Simulation summary

According to DFT-HSE06, Ba8N4BrClI2 in P2/m has a mean distance from Br to its 6 nearest neighbours of 3.415 Å and a mean distance from Cl to its 6 nearest neighbours of 3.387 Å.
According to OFR2, the $\mathrm{Al_{Zn}}$ defect in rhombohedral CuLaPdZn in R3m, no. 160 (1 in 8) has a density of states within about 0.4 eV of the Fermi level of 0.603 states/eV per atom.
At the DFT-HSE06 level, the $\mathrm{Ga_{Si}}$ defect (site 1 of 3) in orthorhombic Ca$_{2}$Pt$_{3}$Si$_{4}$Zn in C222, no. 21 (1 in 12) shows a density of states within about 0.4 eV of the Fermi level of 0.328 states/eV per atom.
According to DFT-PBEsol, the $\mathrm{Li_{Pd}}$ defect (next to 4 Hf and 8 Pd) in tetragonal HfMnPd$_{6}$ in P4/mmm, no. 123 (1 in 24) has a substitution energy of 0.43 eV.
At the HSE03 level, the (101) surface of Ti5MnRh4 in P4/mmm (5.8 Å film) shows a work function of 3.74 eV.
According to DFT-HSE06, a (100)-oriented surface of tetragonal K$_{2}$MgSnTe$_{4}$ in I$\bar{4}$2m, no. 121 (17.1 Å film) has a surface energy of 0.16 J/m².
Experimentally, undoped AgGaGeSe4 (tetragonal) has a band gap of 2.27 eV. At the DFT-PBEsol level, the neutral $\mathrm{V_{Ga}}$ defect in tetragonal AgGaGeSe$_{4}$ in I$\bar{4}$, no. 82 (56-atom cell) (remark: doubtful: the moment doesn't fit the electron count, so bands are partly filled on this k-mesh) shows a computed widest gap near the Fermi level of 0.819 eV and a computed gap between filled and empty levels of 0.000 eV.
According to DFT-r2SCAN, a (010)-oriented surface of orthorhombic BeCl$_{3}$Rb in Cmc2$_{1}$, no. 36 (20.6 Å film) has an ionization potential of 7.16 eV.